The band of the Si-H stretch of SiH3 bonded to O (the 2nd highest in wavenumber of 3 such; one mode per cell) at the reacting site before the step O-H* + O-SiH3* → (O)2SiH2* + H2 (earlier: SiH3(NiPr2) binds at O-H and loses NiPr2 as HNiPr2) on InGaZnO4 (amorphous, surface OH: 6.9 nm⁻²) (cell covering 1.2 square nanometres) was studied in rev-vdW-DF2 (remark: one small patch, and a learned potential made the glass), where its bond length averaged over the stretching bonds equals 1.502 angstrom.
Within rev-vdW-DF2, the band of the O-H stretch of weakly hydrogen-bonded OH bonded to Si (one mode per cell) at the reacting site before the step O-MoOCl3* + H2S → O-MoOCl2(SH)* + HCl (earlier: MoOCl4 binds at O-H and loses Cl as HCl) on OH-terminated α-cristobalite SiO2(101) with 4.9 single Si-OH groups per nm² (cell covering 1.6 square nanometres) is found to have a bond length averaged over the stretching bonds of 0.973 angstrom.
The band of the Si-H stretch of SiH bonded to three Si (one mode per cell) at the reacting site before the step Si-H* + B2H6 → Si-B2H5* + H2 on H-terminated Si(100)-(2×1) (one H per dimer atom) (cell covering 1.2 square nanometres) was studied in rev-vdW-DF2, where its bond length averaged over the stretching bonds equals 1.505 angstrom.
The band of the antisymmetric C-H stretch of CH3 bonded to three Mo (the higher in wavenumber of 2 such; one mode per cell) at the reacting site after the step NMe2* → NMe* + CH3* (earlier: NMe2 is adsorbed alone) on Mo(110) with no preadsorbed species (cell covering 1.1 square nanometres) was studied in r²SCAN+rVV10 (remark: the product may have lower forms), where its bond length averaged over the stretching bonds equals 1.114 angstrom and its axial component of the bond's Cartesian interatomic force constant equals 25.3 eV/Å².
Within GGA-PBEsol, the band of the symmetric C-H stretch of CH2 bonded to C and Ru (2 modes per cell) at the reacting site after the step Ru(dmbd)(CO)3 → Ru(dmbd)(CO)2* + CO* (dmbd = 2,3-dimethylbutadiene) on bare W(110) (1.1 nm² cell) (remark: the product may have lower forms) is found to have a bond length averaged over the stretching bonds of 1.096 angstrom.
Within GGA-PBEsol, the band of the N-H stretch of hydrogen-bonded NH2 bonded to Hf and Si (the higher in wavenumber of 2 such; one mode per cell) at the reacting site after the step N-HfCl3* + NH3 → N-HfCl2(NH2)* + HCl (earlier: HfCl4 binds at N-H and loses Cl as HCl) on (0001) face of beta-Si3N4 carrying 6.0 NH2 sites and 6.0 NH sites per nm² (cell covering 1.5 square nanometres) (remark: the product may have lower forms) is found to have a bond length averaged over the stretching bonds of 1.036 angstrom.
Within rev-vdW-DF2, the band of the symmetric Mo-O stretch of O bonded to Ir and Mo (one mode per cell) at the reacting site before the step MoO2Cl* → MoO2* + Cl* (earlier: MoO2Cl2 dissociates at its bond to Cl) on Ir(111) with no preadsorbed species (cell covering 1.0 square nanometres) is found to have a bond length averaged over the stretching bonds of 1.779 angstrom.
The band of the symmetric Ge-B stretch of BH2 bonded to two Ge (one mode per cell) at the reacting site after the step B2H6(g) → BH3* + BH3(g) (at two bonded surface atoms (bare Ge and bare Ge)) on otherwise H-terminated Ge(110) (cell covering 1.4 square nanometres) was studied in rev-vdW-DF2 (remark: the product may have lower forms), where its bond length averaged over the stretching bonds equals 2.301 angstrom.
Within r²SCAN+rVV10, the band of the O-H stretch of hydrogen-bonded OH bonded to two Hf (one mode per cell) at the reacting site after the step O-H* + RuCp2 → O-Ru(C5H5)* + CpH on (-111) facet of monoclinic HfO2 hydroxylated to 2.3 terminal and 2.3 bridging OH sites per nm² (cell covering 1.3 square nanometres) (remark: the product may have lower forms) is found to have a bond length averaged over the stretching bonds of 0.989 angstrom, an axial component of the bond's Cartesian interatomic force constant of 37.4 eV/Å² and a H-bond length d(H···O) of 1.83 angstrom.
Within GGA-PBEsol, the band of the antisymmetric Ga-N stretch of N bonded to three Ga and Si (mixed with the Ga-N stretch of N bonded to two C and Ga; the lower in wavenumber of 2 such; one mode per cell) at the reacting site after the step SiMe3(NMe2) → SiMe3* + NMe2* on clean GaN(10-10) slab (cell covering 1.0 square nanometres) (remark: the product may have lower forms) is found to have a bond length averaged over the stretching bonds of 2.005 angstrom.
Within r²SCAN+rVV10, the band of the O-H stretch of hydrogen-bonded OH bonded to Hf and Zn (one mode per cell) at the reacting site after the step O-H* + HfCl4 → O-HfCl3* + HCl on hydroxylated (0001) surface of wurtzite ZnO with 5.6 bridging OH groups per nm² (cell covering 1.1 square nanometres) (remark: the slab has an unscreened polarization field; the product may have lower forms) is found to have a bond length averaged over the stretching bonds of 1.064 angstrom, an axial component of the bond's Cartesian interatomic force constant of 15.2 eV/Å² and a H-bond length d(H···O) of 1.43 angstrom.
The band of the symmetric Mo-O stretch of O bonded to Mo and two Zr (mixed with the skeletal bend at Zr bonded to seven O; skeletal bend at Zr bonded to six O; one mode per cell) at the reacting site after the step O-H* + MoO2Cl2 → O-MoO2Cl* + HCl on hydroxylated monoclinic ZrO2(001), with 7.5 bridging OH per nm² (1.1 nm² cell) was studied in r²SCAN+rVV10 (remark: the product may have lower forms), where its bond length averaged over the stretching bonds equals 1.986 angstrom and its axial component of the bond's Cartesian interatomic force constant equals 7.9 eV/Å².
Within GGA-PBEsol, the band of the antisymmetric N-C stretch of CH3 bonded to N (mixed with the rock of CH3 bonded to N; 2 modes per cell) at the reacting site after the step Si-H* + Hf(NMe2)4 → Si-Hf(NMe2)3* + HNMe2 on H-passivated 4H-SiC(0001) with one H per top-layer Si atom (cell covering 1.0 square nanometres) (remark: the product may have lower forms) is found to have a bond length averaged over the stretching bonds of 1.446 angstrom.
The band of the Mo-Cl stretch of Cl bonded to Mo (mixed with the skeletal bend at Mo bonded to three Cl and two O; the higher in wavenumber of 2 such; 2 modes per cell) at the reacting site after the step O-MoCl4* + H2O → O-MoCl3(OH)* + HCl (earlier: MoCl5 binds at O-H and loses Cl as HCl) on hydroxylated α-Al2O3(0001), with 15.3 bridging OH per nm² (1.4 nm² cell) was studied in rev-vdW-DF2 (remark: the product may have lower forms), where its bond length averaged over the stretching bonds equals 2.328 angstrom.
The band of the antisymmetric C-H stretch of CH3 bonded to C (the higher in wavenumber of 2 such; one mode per cell) at the reacting site after the step ZnEt2 → ZnEt* + Et* on ruthenium(0001) carrying a quarter monolayer of oxygen in hcp hollows, (2×2) (cell covering 1.0 square nanometres) was studied in GGA-PBEsol (remark: the product may have lower forms), where its bond length averaged over the stretching bonds equals 1.102 angstrom.
The band of the antisymmetric N-H stretch of weakly hydrogen-bonded NH2 bonded to Hf (one mode per cell) at the reacting site before the step N-H* + N-Hf(NH2)3* → (N)2Hf(NH2)2* + NH3 (earlier: HfCl4 binds at N-H and loses Cl as HCl, then NH3 replaces the grafted group's Cl with NH2, releasing HCl (three times)) on (NH2 + H)/AlN(10-10) at full coverage (one NH2 atop each surface Al, one H atop each surface N) (cell covering 0.9 square nanometres) was studied in GGA-PBEsol (remark: another conformer than in r2SCAN+rVV10), where its bond length averaged over the stretching bonds equals 1.026 angstrom.
Within r²SCAN+rVV10, the band of the symmetric C-H stretch of CH2 bonded to C and N (one mode per cell) at the reacting site after the step Si-H* + Hf(NEtMe)4 → Si-Hf(NEtMe)3* + HNEtMe on Si0.5Ge0.5(100)-(2×1), with one H on each dimer atom (1.2 nm² cell) (remark: one random arrangement of the alloy; the product may have lower forms) is found to have a bond length averaged over the stretching bonds of 1.105 angstrom and an axial component of the bond's Cartesian interatomic force constant of 26.5 eV/Å².
The band of the antisymmetric C-H stretch of CH3 bonded to Al and Rh (2 modes per cell) at the reacting site before the step Cl* + AlMe2* → AlMe2Cl (earlier: AlMe2Cl monomer dissociates at its bond to Cl) on bare Rh(111) (1.0 nm² cell) was studied in GGA-PBEsol, where its bond length averaged over the stretching bonds equals 1.110 angstrom.
The band of the antisymmetric C-H stretch of CH3 bonded to Si (6 modes per cell) at the reacting site before the step SiMe3* → SiMe2* + Me* (earlier: SiMe3(NMe2) dissociates at its bond to NMe2) on Al(111) with no preadsorbed species (cell covering 1.1 square nanometres) was studied in rev-vdW-DF2, where its bond length averaged over the stretching bonds equals 1.104 angstrom.